DFT results

Within r2SCAN+rVV10, the (100) WCo₂Pt surface (I4̄m2) (9.1 Å thick) is found to have a work function of 5.0 eV.
Within HSE06, the (100) Ti₂Pd₂Ag surface (P4/mbm) (7.4 Å thick) is found to have a work function of 4.1 eV.
Within PBEsol, a (100) slab of BaZn₂Sb₂ (~13 Å thick, indexed on the ordered crystal's axes, outermost Zn replaced by Hg) is found to have a work function of 4.2 eV.
Within HSE06, the (110) surface of ScNi (Pm-3m) (13.3 Å film) is found to have a work function of 3.5 eV.
the (001) CaZnSn surface (Pnma) (11.9 Å thick) was studied in r2SCAN, where its work function equals 2.5 eV.
Within PBEsol, a (100) slab of SmCoGe (approximately 11 Å thick, with Si on the outermost Ge sites) (remark: doubtful) is found to have a work function of 4.4 eV.
Within r2SCAN, the (112̄0) BaPdNiZn surface (R3m) (8.6 Å thick) is found to have a work function of 3.0 eV.
Within r2SCAN+rVV10, the (100) BaNiGa₃ surface (I4mm) (11.0 Å thick) is found to have a work function of 3.4 eV.
Within r2SCAN, the (100) Ta₂VRu₅ surface (Pbam) (5.3 Å thick) is found to have a work function of 4.2 eV.
the (0001) Fe₂Co₂Ge surface (R3̄m) (12.4 Å thick) was studied in LDA, where its work function equals 4.5 eV.
Within PBEsol, the (110) MgZnGa surface (C2/m) (11.1 Å thick) is found to have a work function of 4.4 eV.
Within r2SCAN+rVV10, the (10-10) surface of NiWP2 (P63/mmc) (5.7 Å film) is found to have a work function of 5.0 eV.